α-CoV₂O₆ in C2/m by r2SCAN+U+rVV10 => density ρ 4.39 g/cm³, energy relative to the most stable decomposition products -14 meV atom⁻¹
MnCoAs in Pnma by r²SCAN => density ρ 7.87 g/cm³, energy relative to the most stable decomposition products 37 meV atom⁻¹, atomisation energy per atom 3.89 eV per atom, Fermi-level density of states 0.26 per eV per atom
barium neptunium molybdenum oxide (Ba₂NpMoO₆) in I4/m by r2SCAN+U => density ρ 7.67 g/cm³, energy relative to the most stable decomposition products -4 meV atom⁻¹
NiAs-type NiPo by r²SCAN => density ρ 11.01 g/cm³, atomisation energy per atom 3.35 eV per atom, Fermi-level density of states 0.61 per eV per atom
cesium lead oxide (Cs₂PbO₃) in Cmcm by r²SCAN => density ρ 6.37 g/cm³, energy relative to the most stable decomposition products -59 meV atom⁻¹, atomisation energy per atom 3.47 eV per atom
Rb2Pt(CN)4 in P21/c by r2SCAN+rVV10 => density ρ 3.58 g/cm³, energy relative to the most stable decomposition products 31 meV atom⁻¹, atomisation energy per atom 5.50 eV per atom
cadmium molybdenum selenide (CdMo₆Se₈) in R3̄ by r²SCAN => density ρ 6.95 g/cm³, energy relative to the most stable decomposition products 31 meV atom⁻¹, atomisation energy per atom 4.26 eV per atom, Fermi-level density of states 0.65 per eV per atom
La-Pt-Pb compound La₂₇Pt₁₇Pb in P1 by r²SCAN => density ρ 9.45 g/cm³, energy relative to the most stable decomposition products 29 meV atom⁻¹, atomisation energy per atom 5.59 eV per atom, Fermi-level density of states 0.95 per eV per atom
Sr₄BiTaV₆O₂₂ in P1 by r²SCAN => density ρ 4.87 g/cm³, energy relative to the most stable decomposition products 51 meV atom⁻¹, atomisation energy per atom 5.99 eV per atom
magnesium tantalum nitride (Mg₂TaN₃) in Cmc2₁ by r²SCAN => density ρ 5.70 g/cm³, energy relative to the most stable decomposition products 53 meV atom⁻¹, atomisation energy per atom 5.56 eV per atom
yttrium indium nitride (Y₂InN) in Cmcm by r²SCAN => density ρ 6.20 g/cm³, energy relative to the most stable decomposition products 77 meV atom⁻¹, atomisation energy per atom 5.08 eV per atom, Fermi-level density of states 0.31 per eV per atom
Pb3CrO6 in Cmc21 by r²SCAN => density ρ 7.37 g/cm³, energy relative to the most stable decomposition products 20 meV atom⁻¹, atomisation energy per atom 4.46 eV per atom